Calculated properties

* BaPd2Al3 [P6/mmm, #191], Ni_Pd, 1 out of 12: GGA-PBEsol DOS within ~0.4 eV of E_F 0.628 states/eV per atom
* YSc6Se8 [I4/mmm], Cl substituting for Se (6-fold site), 1 in 16: GGA-PBEsol DOS within ~0.4 eV of E_F 0.463 states/eV per atom
* Sr2NiPt5Ga8 [Cm, #8], pair arrangement: intermediate: HSE DOS within ~0.4 eV of E_F 0.343 states/eV per atom
* Nb8Ge [Fmmm, #69], V_Nb[0] (next to 2 Ge and 12 Nb), 36-atom host supercell: r²SCAN+SOC DOS within ~0.4 eV of E_F 0.931 states/eV per atom